DFT results

Compound & Symmetry & System & Theory & Remark & Formation enthalpy [eV atom⁻¹] & experiment \\
\hline
BaPdGe2 & R-3m & - & r2SCAN & - & -0.67 & - \\
ScBaSi & P4/nmm & - & LDA & doubtful: it includes the strain energy of another functional's geometry & -0.52 & - \\
BaSrPd$_{2}$P$_{2}$ & #164 & - & r2SCAN & - & -1.10 & - \\
Al$_{2}$CuAu$_{6}$ & Fmmm & - & HSE06 & doubtful: it includes the strain energy of another functional's geometry & -0.25 & - \\
TaZrHf$_{2}$Si$_{2}$ & Fmm2 & - & HSE06 & doubtful: it includes the strain energy of another functional's geometry & -0.78 & - \\
InPd$_{2}$Ag$_{4}$Sb & Immm & - & HSE06 & - & -0.19 & - \\
Al$_{4}$PtNiIr$_{4}$Mn$_{2}$Hf$_{4}$ & I$\bar{4}$2m & - & SevenNet-0 (machine-learned potential) & - & -0.85 & - \\
NbTeSe & Cm & - & rVV10 & - & -0.57 & - \\
Cs$_{4}$Cl$_{3}$F & Pm$\bar{3}$m & - & PBEsol & - & -2.13 & - \\
Ni$_{2}$YMgSi$_{2}$ & P$\bar{3}$m1 & - & r2SCAN+rVV10 & doubtful: it includes the strain energy of another functional's geometry & -0.66 & - \\
Ga$_{9}$Zn$_{3}$Sr & C2/m & - & HSE06 & - & -0.09 & - \\
Y4Al2O & I4/mmm & - & r2SCAN+rVV10 & - & -1.17 & - \\
Ca3V2O8 & R-3m & - & PBEsol & - & -2.91 & Ca3V2O8 (R3c): formation enthalpy -3782.5 kJ/mol, or -3.0156 eV/atom (298 K) \\
VPd2NiGe2 & P21/m & - & r2SCAN+rVV10 & doubtful: it includes the strain energy of another functional's geometry & -0.33 & - \\
V3W3Mo2 & Immm & - & HSE06 & doubtful: it includes the strain energy of another functional's geometry & -0.11 & - \\
Pd$_{3}$Fr$_{2}$Te$_{4}$ & Fmmm & - & HSE06 & doubtful: it includes the strain energy of another functional's geometry & -0.84 & - \\
Sn$_{2}$InAg & P4/mmm & - & MACE-MPA-0 (machine-learned potential) & - & 0.02 & - \\
Sc8AlInSe2S4 & C2/m & - & r2SCAN & - & -1.56 & - \\
PbSnNb & Cc & - & PBEsol & - & -0.04 & - \\
TiZrHfCo$_{6}$Si$_{6}$ & Fmm2 & - & r2SCAN+rVV10 & - & -0.68 & - \\
Mo$_{3}$Ta$_{2}$S$_{5}$Se$_{5}$ & Cm & 2D slab, 1L & r2SCAN+D3(BJ) & - & -0.88 & - \\
Zn$_{4}$Mg$_{2}$GeO$_{8}$ & I4/mmm & - & SCAN+rVV10 & - & -2.08 & - \\
W3Si4 & I4/mmm & - & PET-MAD-S 1.6 (machine-learned potential) & - & -0.25 & - \\
V$_{2}$Sr$_{3}$O$_{8}$ & R$\bar{3}$m & - & LDA & doubtful: it includes the strain energy of another functional's geometry & -3.29 & - \\
Sn$_{4}$SeS$_{3}$Te$_{4}$ & Cm & - & r2SCAN+rVV10 & - & -0.30 & - \\
TiVInC & P63mc & - & PBEsol & - & -0.60 & - \\
ZnCu$_{2}$SiS$_{3}$Se & Ama2 & - & SevenNet-0 (machine-learned potential) & - & -0.51 & - \\
Sn$_{2}$Ag$_{2}$Ba & I4/mmm & - & PBEsol & - & -0.45 & - \\
ZrTiPt2Si2 & Pmc21 & - & MACE-MPA-0 (machine-learned potential) & - & -1.09 & - \\
Nb$_{6}$AsPS$_{12}$ & Pm & - & HSE06 & doubtful: it includes the strain energy of another functional's geometry & -0.80 & - \\
ZnPt$_{3}$V$_{2}$ & P4/mmm & - & PBEsol & - & -0.59 & - \\
Al$_{12}$Mo$_{2}$Nb & Cm & - & SevenNet-l3i5 (machine-learned potential) & - & -0.29 & - \\